Hf3Ge2 (P4/mbm), vanadium-for-hafnium substitution (6-fold site), 1 in 18; DFT-r2SCAN; lattice parameter a 7.100 angstrom; unit cell dimension c 3.667 angstrom; avg. dopant–NN distance (6 neighbors) 2.714 angstrom; per-atom volume change ΔV/V_0 -1.381 %
(100)-oriented MgNiF4 surface (Cmmm), 9.9 Å film; DFT-PBEsol; magnetic moment per atom 0.33 μB/atom